Simulation summary

Crystal  Symmetry  System  Functional  Remark  Result  experiment
F⁺ elimination from RuF5⁺ in vacuum to yield RuF4  -  -  ωB97M-V//ωB97X-D3(BJ)  not checked against measurements  energy change on dissociation at 0 K 7.57 eV  -
the gas-phase dissociation SiH(NHtBu)⁻ → Si(NHtBu)⁻ + H  -  -  ωB97M-V//ωB97X-D3(BJ)  not checked against measurements; a ground state's spin is unsure; more diffuse functions might bind the anion more; the ion is at best metastable  energy change on dissociation at 0 K 3.19 eV  -
AlHf  Cmcm, #63  hafnium-on-aluminum antisite defect (HfAl)  PBEsol + dilute-defect thermodynamics  not checked against measurements  effective formation energy at 300 °C in the stoichiometric crystal 1.17 eV; E_f^eff (300 °C, 0.2 at.% excess Al) 2.35 eV; E_f^eff (300 °C, 0.2 at.% excess Hf) 0.00 eV  -
As7Re3  Im-3m, #229  after r2SCAN structural relaxation  DFT-HSE06  -  Fermi velocity averaged over the Fermi surface 2.55 ×10⁵ m/s  -
monoclinic Hf0.5Zr0.5O2, space group P21/c, doped with chromium (12.5% of cation sites) and containing 3.12% compensating oxygen vacancies  -  fully relaxed Hf14Zr14Cr4O62 supercell, one special quasi-random structure  DFT-HSE06  not checked against measurements  theoretical band gap E_g (counting any defect levels) 3.81 eV  -
a-AlOF  -  top Al atom (originally bonded to 4 F and 2 O) carrying 3 I (the surface has 3 F fewer), reconstructed surface, 1.39 nm² cell  r2SCAN+rVV10  a state may be metastable; one site of one small amorphous model  Bader net atomic charge (NAC) of Al 2.48 e; net Bader charge of all ligands -2.19 e; outward movement of the Al atom -0.07 Å; shortest surface bond of the Al atom 1.79 Å; remaining surface coordination of the Al atom, ligands excluded 3  -
the reaction CCHCH2CHCCH2CH2CHO* → CCHCH2CHCCH2CH2CO* + H* on Ir(111)  -  -  optB88-vdW//rev-vdW-DF2  not checked against measurements  energy change of the surface reaction, each species adsorbed on its own -0.77 eV  -
alpha-quartz SiO2  P3221  Al on Si's site next to Ge on Si's site, charge -1, C1 symmetry, atom: the defect's Al, with 4 O as neighbours  DFT-r2SCAN  -  Einstein frequency along the stiffest axis (all other atoms fixed) 589 cm⁻¹; Einstein wavenumber along the intermediate principal axis (all other atoms fixed) 555 cm⁻¹; lowest principal Einstein frequency of the atom with the rest of the lattice held fixed 535 cm⁻¹  -
In-site Mg near the a-HfO2/a-In3GaZn2O8 interface  -  3.2 Å deep in a-In3GaZn2O8, measured from interface 1  HISS  one site in one model; the same calculation in HSE06 missed its lab check  (+1/-1) charge transition level above the VBM of amorphous In3GaZn2O8 1.58 eV  -
polar Pca2₁ phase of ZrO2 with 6.25 cat.% Ti  -  (111) layer strained biaxially by -1%, random alloy modelled by a single Zr30Ti2O64 SQS, no domain walls, long axis as 1 and polarization direction as 3, fluorite taken as the nonpolar reference  r2SCAN+rVV10  not checked against measurements  elastic modulus C11 378 GPa; elastic modulus C22 384 GPa; elastic modulus C33 367 GPa; elastic modulus C23 122 GPa; elastic modulus C13 107 GPa; elastic modulus C12 147 GPa  -
gaseous AlCl(SH)⁻  -  singlet, anion of: chloro(sulfanyl)aluminium  ωB97X-D3(BJ)  -  energy of zero-point vibrations 0.282 eV  -
gas-phase dissociation Mo(NtBu)2F2⁺ → Mo(NtBu)F2⁺ + NtBu  -  -  ωB97M-V//ωB97X-D3(BJ)  not checked against measurements; the double hybrid and the other functionals disagree  energy change on dissociation at 0 K 4.03 eV  -
amorphous In-Zn oxide (In:Zn = 1:1)  -  In atom (bonded to 6 O; 3.95 Å from the defect) at an O vacancy holding two H (charge +2; as one H on metal and a hydroxyl; the missing O was bonded to 3 In and 1 Zn; nearest metals Zn at 1.9 Å, In at 2.2 Å, In at 2.2 Å, In at 2.7 Å and Zn at 3.3 Å)  DFT-r2SCAN  such values missed their lab check, which had only other elements; a learned potential made the glass; the structure isn't a minimum in HSE06  C_Q (e²qQ/h) of ¹¹⁵In -171 MHz; asymmetry parameter of the nuclear quadrupole interaction 0.22  -
amorphous InGaZnO4 (cooled at 270 K/ps)  -  O atom (bonded to 2 In, 1 Ga and 1 Zn; 3.64 Å from the defect) (the higher in shift of 2 such) at interstitial H (charge -1; as a hydroxyl; nearest metals Zn at 2.5 Å, Ga at 2.8 Å, In at 2.9 Å, Zn at 3.0 Å and Ga at 3.1 Å)  DFT-r2SCAN  not checked against measurements; a learned potential made the glass; metals trap two of the electrons, and in HSE06 such forms are almost never as stable as charge +1; includes a lasting rearrangement of the glass; without the cell's charged background, about 0.2 eV higher per unit of positive charge; with the core hole its sign may differ  initial-state oxygen 1s core-electron binding energy minus its mean value in the film without defects 0.04 eV; initial-state oxygen 1s core-electron binding energy minus that of the same atom without the defect 0.07 eV  -
amorphous In-Ga-Zn oxide (In:Ga:Zn = 3:1:2)  -  O atom (bonded to 3 In and 1 Zn; 3.23 Å from the defect) at interstitial H (charge -1; as a hydroxyl; nearest metals In at 2.6 Å, In at 2.7 Å, In at 3.0 Å, In at 3.0 Å and In at 3.1 Å)  LAK on r2SCAN geometries  such values missed their lab check; a learned potential made the glass; the structure isn't a minimum in HSE06; it may ionize in a larger cell; metals trap two of the electrons, and in HSE06 such forms are almost never as stable as charge +1; includes a lasting rearrangement of the glass  ¹⁷O C_Q 3.08 MHz  -
Cl adsorbed on clean Ag(100), coverage 12.0 nm⁻²  -  reaction 1/2 Cl2(g) → Cl(surface), A = 1.33 nm² per surface cell  RPBE//r2SCAN+rVV10  r2SCAN+rVV10 missed its lab check; a rebuilt layer, which a real surface needn't reach  mean ΔE_rxn from zero up to this coverage -0.99 eV; avg. reaction energy, initial coverage 9.0 nm⁻², final coverage as stated -0.80 eV  -
Co(0001) (clean surface)  -  C atom (in C6H15NSi; bonded to H, N and 2 C; one of 2 alike) of reacted SiH3(NiPr2) (split into C6H15NSi (on Co) and 2 × H (on Co)), adsorption density 1.19 nm⁻²  r2SCAN ΔSCF on r2SCAN+rVV10 geometries  its lab check passed, but had no case like this; other products may be lower; the hole is probably overscreened in this small cell  C 1s XPS peak position on a Fermi-referenced binding-energy scale calibrated with one measured line 285.98 eV  -
RhSi  Pnma, #62  -  rev-vdW-DF2 in VASP  -  heat of formation -0.79 eV atom⁻¹  RhSi (P213): formation enthalpy -122.17 kJ/mol, or -0.63312 eV/atom
amorphous 5:1:6 indium-gallium-zinc oxide  -  In atom (bonded to 6 O; to 5 O without the defect; 3.07 Å from the defect) at interstitial H (charge -1; as a hydroxyl; nearest metals Zn at 2.1 Å, In at 2.4 Å, Zn at 2.5 Å, Zn at 2.6 Å and Zn at 2.9 Å)  DFT-r2SCAN  not checked against measurements; a learned potential made the glass; the structure isn't a minimum in HSE06; it may ionize in a larger cell; metals trap two of the electrons, and in HSE06 such forms are almost never as stable as charge +1; includes a lasting rearrangement of the glass; without the cell's charged background, about 0.2 eV higher per unit of positive charge; with the core hole its sign may differ  initial-state indium 1s core-electron binding energy minus its mean value in the film without defects 0.44 eV; initial-state indium 1s core-electron binding energy minus that of the same atom without the defect 0.34 eV  -
gas-phase reaction Ti(NiPr2)(OMe)3 → TiH(OMe)3 + iPrN=CMe2  -  -  PBE0-D3(BJ)  not checked against measurements  reaction enthalpy change, ΔH_rxn (298 K) 169.5 kJ/mol; ΔS of reaction at T = 298 K and p = 1 bar 190 J/(mol K)  -
β-N4Si3  -  phosphorus-magnesium pair (PSi–MgSi), charge -1, atom: Mg with 4 N at 1.93 to 1.98 Å, part of the defect  r2SCAN ΔSCF  such values missed their lab check, which had only other elements; the frozen core may make Mg's shifts 10 to 20% too large  Mg 2p binding energy minus that of magnesium substituting for silicon in charge state -2 0.72 eV; initial-state component of the Mg 2p XPS chemical shift, referenced to magnesium substituting for silicon in the -2 charge state 0.72 eV; core-hole screening contribution to the Mg 2p binding-energy shift with respect to substitutional Mg_Si with charge -2 0.00 eV  -
the gas-phase dissociation HfCl2(OtBu)⁻ → HfCl2⁻ + OtBu  -  -  ωB97M-V//ωB97X-D3(BJ)  not checked against measurements  energy change on dissociation at 0 K 4.93 eV  -
CH2CHNH2(a) → CHCHNH2(a) + H(a) on NiAl(110)-Al/Ni  -  -  RPBE//rev-vdW-DF2  -  activation energy (E_a) relative to the adsorbed reactant state 0.90 eV; E_a,app (from the gas-phase reactant) 0.95 eV  -
amorphous 1:2:1 indium-gallium-zinc oxide  -  O atom (bonded to 2 Ga and 1 Zn; to 3 Ga without the defect; 2.60 Å from the defect) at an O vacancy holding one H (charge -1; as H on metal; the missing O was bonded to 3 Ga; nearest metals Ga at 1.4 Å, Zn at 2.0 Å, Ga at 2.3 Å, Zn at 3.0 Å and Ga at 3.2 Å)  HSE06 on r2SCAN geometries  such values missed their lab check; a learned potential made the glass; metals trap two of the electrons, and in HSE06 such forms are almost never as stable as charge +1  ¹⁷O C_Q 4.59 MHz  -
gaseous MoCp2(OMe)⁺  -  singlet, cation of: bis(cyclopentadienyl)(methoxo)molybdenum  ωB97X-D3(BJ)  -  length of the shortest bond between central Mo and ligand C 2.272 Å; longest center-to-ligand Mo–C distance 2.347 Å; Mo-O internuclear distance 1.850 Å; ∠(Cp_cent–Mo–Cp_cent) 139 degrees; smallest Cp(centroid)–Mo–O angle 109 degrees; Cp-Mo-O angle (max.) 112 degrees  -
Sc-doped wurtzite AlN with Sc on 8.33% of cation sites  -  (0001) film, biaxial strain ε = +3%, one quasi-random cation arrangement in an Al44Sc4N48 cell  r2SCAN+rVV10  -  mean Bader charge on Al atoms 2.50 e; mean Bader charge on Sc atoms 1.91 e; mean Bader charge on N atoms -2.44 e  -
Ga-Zn-O in the amorphous phase (Ga:Zn at. ratio 2:1)  -  O atom (bonded to 2 Ga and 1 Zn; 3.96 Å from the defect) at interstitial H (charge -1; as a hydroxyl; nearest metals Ga at 2.4 Å, Zn at 2.4 Å, Ga at 2.7 Å, Ga at 2.9 Å and Ga at 2.9 Å)  DFT-r2SCAN  such values missed their lab check; a learned potential made the glass; metals trap two of the electrons, and in HSE06 such forms are almost never as stable as charge +1; includes a lasting rearrangement of the glass  ¹⁷O C_Q 3.65 MHz; asymmetry parameter of the nuclear quadrupole interaction 0.55  -
wurtzite AlN co-doped with Zn (16.7% of cation sites) and Zr (16.7% of cation sites)  -  (0001) film, ε_xx = ε_yy = 0%, single SQS cell (Al32Zn8Zr8N48), single ferroelectric domain  DFT-PBEsol  the same calculation in r2SCAN+rVV10 missed its lab check  out-of-plane d33,f of a substrate-clamped film 9.18 pm/V  -
an O vacancy in amorphous In-Ga-Zn oxide (In:Ga:Zn = 2:1:3)  -  162-atom sample no. 2  HISS + transition-state theory with r2SCAN prefactors  a learned potential made the glass; not checked against measurements; corrected for the glass's own relaxation  log₁₀ D_eff (cm² s⁻¹) at 300 °C, accounting for trapping in charge state 0, with the Fermi level at the conduction-band minimum -9.0  -
gas-phase reaction TaCl5(AsH3) → TaCl5 + AsH3  -  -  a collision-limit estimate on PBE0-D3(BJ)  not checked against measurements; at the collision or kT/h limit  log10(k∞,max/s⁻¹) at 300 °C 13.1  -
hafnon (HfO4Si)  -  silicon vacancy defect (VSi), charge -1, spin 1/2, about C1 symmetry, nucleus: O with 2 Hf at 1.95 to 1.96 Å, 2.49 Å from the atom with the most spin  PBEsol on HSE06 geometries  -  isotropic ¹⁷O hyperfine constant A_iso -20.9 MHz; anisotropic ¹⁷O hyperfine coupling constant b (A∥ = a + 2b) -8.26 MHz; atomic spin population (Voronoi partitioning) 0.052 electrons  -
bixbyite In2O3  Ia-3  interstitial As  DD-RSH-CAM  -  d_min(As–O), q = +5 1.81 Å; d_min(As–O), q = +3 1.76 Å  -